crystal  space group  theory  remark  piezoelectric strain coefficient (d34) [pC/N]  piezoelectric strain coefficient (d36) [pC/N]
gadolinium yttrium oxide Gd11Y5O24  C2  r2SCAN and HSE06  signs depend on the cell's orientation  0.1  0.0